Simulation summary

At the r2SCAN level, Ca on the Al site adjacent to La on the Al site in α-aluminium oxide (charge -1, atom: Al with 6 O at 1.78 to 2.04 Å, 3.0 Å from the defect) shows a net Bader charge on Al in the ground state of 2.51 e and a change in Al Bader charge relative to the perfect crystal of 0.00 e.